Ag3AuSn6 [P21/c]
functional: r²SCAN
mean atoms-in-molecules (AIM) charge on Ag: -0.27 e
mean atoms-in-molecules (AIM) charge on Au: -0.86 e
mean atoms-in-molecules (AIM) charge on Sn: 0.28 e